formula & symmetry & method & result \\
\hline
triclinic Ag$_{5}$(BF$_{4}$)$_{2}$F$_{4}$ & P$\bar{1}$ & r2SCAN & magnetic moment 0.00 μ_B/atom \\
RbLi2(BH4)3 & P6222 & r2SCAN & Li quadrupolar coupling constant C$_{Q}$ (absolute value) 0.097 MHz; Li NQR frequency ν$_{NQR}$ (highest line) 0.054 MHz \\